Calculated properties

DFT (PBEsol) gives Li4H3I [Pm-3m] a B0 of 26 GPa.

PET-OMAD-S (machine-learned potential) gives Al3Pt [Pm-3n] a B0 of 125 GPa.

PET-OMAD-S (machine-learned potential) predicts that CdHgS2 [P-4m2] has a B0 of 59 GPa.

DFT-LDA predicts that CsCl-type CuPd has a B0 of 205 GPa.

DFT (PBEsol) predicts that WNbCSi [P3m1] has a B0 of 253 GPa.

DFT (PBEsol) gives TiNiSi [F-43m] a B0 of 170 GPa.

PET-OMAD-S (machine-learned potential) gives Mg2Ag2BiSb [P-4m2] a B0 of 59 GPa.

DFT (PBE) predicts that LiI [Fm-3m] has a B0 of 20 GPa. As measured, LiI (Fm-3m) has a bulk modulus of 16.8 GPa (piston volume).

PET-OMAD-S (machine-learned potential) gives ordered Al0.5Sc0.25In0.25N [P4mm] a B0 of 205 GPa.

DFT (PBEsol) predicts that TiRuNiAl [P4mm] has a B0 of 200 GPa.

PET-OMAD-S (machine-learned potential) gives LaLiGe [P63mc] a B0 of 50 GPa.

DFT-LDA predicts that Y4PS3 [Pm-3m] has a B0 of 108 GPa.